Calculated properties

When Rh2Ir2Be3 in I4/mmm is calculated with r2SCAN meta-GGA, the mean atomic volume is 11 Å^3/atom.
When the H_{i} defect in Cs8S11 in Pm is calculated with the study of a defect (r2SCAN+rVV10, against HSE06's band edges), the defect formation energy (DFE) with EF at the center of the band gap, under defect-favoring growth conditions is 0.29 eV.